Ni2Ga2Sn (P3m1); GGA-PBE; theoretical band gap 0.00 eV
CoY (R-3m); r2SCAN meta-GGA; maximum magnetic moment on an individual atom 1.61 μ_B; magnetisation μ0M 0.00 T; Fermi-level spin polarization magnitude 0.0 %; energy of the lowest non-ferromagnetic order relative to the ferromagnetic state -33 meV per magnetic atom; vs experiment: CoY (amorphous): saturation moment per atom = 0.3 μB (film, 4.2 K)
Al2Fe2Mo2O13 (P312); r2SCAN meta-GGA; crystal density 4.13 g cm⁻³; atomization energy per atom 5.49 eV/atom
B2O5Si (C2); GGA-PBE; magnetization M 0.00 Bohr magnetons per atom
NbTaTe6Zr (P312); r²SCAN+D4; maximum magnetic moment on an individual atom 0.57 μ_B; magnetisation μ0M 0.00 T; Fermi-level spin polarization magnitude 0.0 %; energy of the lowest non-ferromagnetic order relative to the ferromagnetic state -6 meV per magnetic atom
CrF6LiV (P312); r²SCAN+U; heat of formation -3.04 eV/atom
AuRb2Sb (Cmcm); r²SCAN+rVV10; shear modulus of elasticity 7 GPa; modulus of elasticity in tension 19 GPa
LiNi4O8 (Cm); r2SCAN meta-GGA; crystal density 5.20 g cm⁻³; energy relative to competing phases 71 meV atom⁻¹; atomization energy per atom 4.37 eV/atom